Computed values

Compound & Theory & ρ [g/cm3] & Energy above the convex hull of competing phases [meV/atom] & Cohesive energy per atom [eV per atom] & expt. \\
\hline
CdCl2-type NiI2 & r²SCAN & 5.56 & -188 & 2.73 & density = 5.834 g/cm³ (hexagonal), cohesive energy = 2.48 eV per atom (heats of formation) \\